compound & system & method & remark & result \\
\hline
wurtzite gallium nitride & F dopant on a N site adjacent to a F dopant on a N site, net charge 0 e & r²SCAN & - & Bader charge of N (one atom 2.7 Å from the defect's centre) -1.59 e; Bader charge of N (one atom 3.1 Å from the defect's centre) -1.62 e; Bader charge of Ga (one atom 3.4 Å from the defect's centre, the lower in value of 2 sorts there) 1.05 e; Bader charge of Ga (one atom 3.4 Å from the defect's centre, the higher in value of 2 sorts there) 1.28 e; Bader charge of N (mean over 2 atoms 3.4 Å from the defect's centre) -1.60 e; Bader charge of N (one atom 4.0 Å from the defect's centre) -1.60 e \\
adsorbate-free Cu (111) facet & N atom (in C6H16NSi; bonded to 2 C and Si) of reacted SiH3(NiPr2) (split into C6H16NSi (on Cu) and H (on Cu)), at a coverage of 1.14/nm² & r²SCAN on r²SCAN+rVV10 geometries & other products may be lower & Bader charge of N (ground state) -1.52 e; Bader charge of N (with the core hole, counting its charge) -1.34 e; adsorbate's gain of Bader electrons with the core hole (which overstates the charge transfer) 0.65 \\
amorphous Si$_{3}$N$_{4}$ (NH$_{2}$: 4.3 nm⁻², NH: 4.3 nm⁻²) & surface N atom (bonded to N and 2 Si; 3.0 Å below the adsorbate-free surface's top heavy atom) beside reacted F2 (split into 2 × F (on Si)), at a coverage of 0.86/nm² & r²SCAN on r²SCAN+rVV10 geometries & one small patch, and a learned potential made the glass; the surface is metastable, as it has a lower form; other products may be lower & Bader charge of N (ground state) -1.54 e; Bader charge of N (with the core hole, counting its charge) -1.23 e \\
adsorbate-free Ir (111) facet & N atom (in NH2; bonded to 2 H, and to 2 Ir of the surface; one of 2 alike) of the adsorbed product of the step N2H4 → NH2* + NH2* (N2H4 dissociates at its N-N bond), at a coverage of 0.98/nm² & r²SCAN on r²SCAN+rVV10 geometries & the product may have lower forms & Bader charge of N (ground state) -1.09 e; Bader charge of N (with the core hole, counting its charge) -1.18 e; adsorbate's gain of Bader electrons with the core hole (which overstates the charge transfer) 0.71 \\